Calculated properties

crystal  space group  case  method  remark  result
t-HfO₂  -  C interstitial  r²SCAN  -  Bader charge of the C atom in charge state -2 -1.03 e
ordered AlSb₀.₁₂₅As₀.₈₇₅  F-43m  C dopant on an Al site, ordered-alloy host, Wyckoff position 16e, coordinated by 3 As and 1 Sb (mean bond length 2.49 Å)  r²SCAN  -  Bader charge of the C atom in charge state +1 -0.90 e; Bader charge of the C atom in charge state 0 -0.80 e; Bader charge of the C atom in charge state -1 -0.68 e
interstitial C in a stack of amorphous HfO2 between TiN(001) electrodes  -  in the electrode's outer plane at interface 1, 8.6×10¹³ per cm²  LAK  one site in one model  Q_Bader(C) -0.77 e
BiSbTe₃  P2/m  C dopant on a Te site, chemically ordered alloy, host site 1a with 4 Sb/2 Bi coordination, d_avg = 3.21 Å  r2SCAN+rVV10  -  Bader charge of the C atom in charge state -2 -1.40 e